DFT results

Crystal	Case	Theory	Remark	Result
amorphous multicomponent oxide with In, Ga and Zn cations in a mole ratio of 2:1:3	O atom (bonded to 2 In and 2 Zn; to 2 In and 1 Zn without the defect; 2.64 Å from the defect) at an O vacancy holding two H (charge 0; as two H on metals; the missing O was bonded to 4 In; nearest metals In at 2.2 Å, In at 2.3 Å, In at 2.4 Å, In at 2.8 Å and Zn at 3.0 Å)	HSE06 on r²SCAN geometries	such values missed their lab check; a learned potential made the glass	¹⁷O C_Q -1.79 MHz
amorphous multicomponent oxide with In, Ga and Zn cations in a mole ratio of 2:1:1	O atom (bonded to 2 In, 1 Ga and 1 Zn at 1.91 to 2.21 Å), no defects, quench #8	r²SCAN with semicore states	such values missed their lab check; a learned potential made the glass; the sign means little, as η is near 1	¹⁷O C_Q -2.92 MHz
amorphous multicomponent oxide with In, Ga and Zn cations in a mole ratio of 1:1:4	O atom (bonded to 4 Zn; 2.99 Å from the defect) at an O vacancy (charge +2; the missing O was bonded to 1 In, 1 Ga and 2 Zn; nearest metals Zn at 2.6 Å, In at 2.6 Å, Ga at 2.7 Å, Zn at 2.8 Å and Ga at 3.2 Å)	r2SCAN meta-GGA	such values missed their lab check; a learned potential made the glass	¹⁷O C_Q 1.91 MHz; asymmetry parameter of the nuclear quadrupole interaction 0.41
amorphous In-Ga-Zn oxide (In:Ga:Zn = 4:1:1)	O atom (bonded to 3 In and 1 Ga at 1.86 to 2.44 Å), defect-free, quenched sample 7	LAK on r²SCAN geometries	such values missed their lab check; a learned potential made the glass	¹⁷O C_Q -2.40 MHz